r2SCAN+SOC run on TaAuPtPd (No. 119) finished: electronic DOS in a window of about ±0.2 eV centered on the Fermi energy = 0.735 states/eV per atom, mean Fermi velocity ⟨v_F⟩ = 2.675 10⁵ m/s